compound & symmetry & system & method & remark & result \\
\hline
Ag$_2$BiIn$_5$Ni$_2$(11-20) & P3m1 & 6.8 Å thick film & hybrid DFT (HSE06) & - & work function 4.16 eV \\
Ga$_9$La$_3$Mg$_2$ & C2/m & point defect $\mathrm{V_{La}}^{×}$ (next to 14 Ga and 2 Mg), supercell size: 28 atoms, reference: pure elements & optPBE-vdW & doubtful: it includes the strain energy of another functional's geometry & defect formation energy 2.54 eV \\
ordered In$_{0.8}$Al$_{0.2}$P$_{0.2}$Sb$_{0.8}$ & R3m & point defect $\mathrm{V_{Sb}}^{×}$ (site 3 of 4), 30 atoms/cell & r²SCAN+rVV10 & - & density of states within about 0.4 eV of the Fermi level 0.126 states/eV per atom \\
ordered Ta$_{0.75}$Nb$_{1.25}$CN & Cm & point defect $\mathrm{O_{N}}$ (site 4 of 4), 1/12 substitution & DFT (r2SCAN) & - & lattice constant a 10.01 Å; lattice constant b 4.433 Å; lattice constant c 8.905 Å; mean distance from the doped site to its 6 nearest neighbours 2.395 Å; change in volume per atom 0.505 % \\